According to DFT-r2SCAN, the (110) surface of chalcopyrite AgInS2 (I-42d) (4.2 Å film) has a mean distance to the nearest neighbour of 2.419 Å, a distance between the film's outermost nuclei of 3.027 Å and a shortest distance between two atoms of 2.409 Å. At the DFT-PBEsol level, the (11-20) surface of trigonal Cu2InAlO4 (P-3m1) (t_film = 4.6 Å) shows a mean distance to the nearest neighbour of 1.850 Å, a distance between the film's outermost nuclei of 3.310 Å and a shortest distance between two atoms of 1.780 Å.